DFT results

formula	space group	system	functional	remark	result
ZnInGaO4	R3m	Ti-for-Zn substitution (Ti_Zn), ordered model, charge +2, no free-carrier scattering, 1e20 defects/cm³	r2SCAN + T-matrix and Boltzmann transport	this method missed its lab check on dopants that give free carriers; the defect's scattering is probably a little low; the real, disordered material conducts heat much less well	average rate of phonon scattering by defects at 0.5 THz 0.017 ns⁻¹; average rate of phonon scattering by defects at 1 THz 0.28 ns⁻¹; average rate of phonon scattering by defects at 1.5 THz 1.9 ns⁻¹; average rate of phonon scattering by defects at 2 THz 14 ns⁻¹; average rate of phonon scattering by defects at 3 THz 48 ns⁻¹; average rate of phonon scattering by defects at 4 THz 48 ns⁻¹
SiO2	P3121	α-quartz structure, in compression along [10-10], other stresses relaxed	RPBE	-	compressive Cauchy stress at a compressive strain of 0.8% 0.71 GPa; compressive Cauchy stress at a compressive strain of 2% 1.65 GPa; compressive Cauchy stress at a compressive strain of 4% 3.33 GPa; compressive Cauchy stress at a compressive strain of 6% 5.09 GPa; compressive Cauchy stress at a compressive strain of 8% 6.91 GPa; compressive Cauchy stress at a compressive strain of 10% 8.83 GPa